Computed values

Crystal  Theory  Net Bader charge on the adsorbate [e]  Work function change on adsorption (one adsorbate per 1.37 nm²) [eV]  Highest harmonic wavenumber of the adsorbate [cm-1]
CCN adsorbed on Al-terminated γ-TiAl(110)  rev-vdW-DF2  -3.80  -0.06  1148